PW91 gives AsGa2P in P-4m2, no. 115 (+1% biaxial strain in the (100) plane, other dimensions held) a mh* (harmonic average over directions) of 0.089 m₀, an energy relative to the unstrained structure of 2.573 meV per atom and a mean in-plane stress (negative in compression) of 1.639 GPa.